Computed values

Task: estimate the r2SCAN+rVV10 result for KNa₃InBr₅ [I4mm, No. 107].
Answer: V/N 29.8 A^3/atom

Task: estimate the HSE06 result for AgGaSeS [I2₁2₁2₁, No. 24].
Answer: V/N 23.4 A^3/atom